Simulation summary

## aqueous cleavage of the Ge-Ge bond of Ge(GeH3)(OH)2-GeH3 (a cluster model of germanium) by water (helped by ethylenediamine), microsolvated by 3 extra waters, 1 mol/L etchant, associative route
ωB97M-V/C-PCM//B3LYP-D4 results
remark: this method missed its lab check; in ωB97M-V/SMD it lies below a neighboring minimum, so is no barrier from that side
Gibbs energy of the first transition state relative to the separated reactants (Ge-O forms and H transfer, 25 °C): 53.1 kJ/mol

## aqueous oxidation of the Si-Si bond of SiHF-Si on an edge of a ten-atom cage cut from silicon and capped with H, as on a (100) face (a cluster model of silicon) by peracetic acid, 3 additional explicit water molecules, 1 M etchant, stepwise oxidation
ωB97M-V/SMD//B3LYP-D4 results
remark: this method missed its lab check; in ωB97M-V/SMD it lies below a neighboring minimum, so is no barrier from that side
Gibbs energy of the first transition state relative to the separated reactants (Si-O forms and H transfer, 25 °C): 29.0 kJ/mol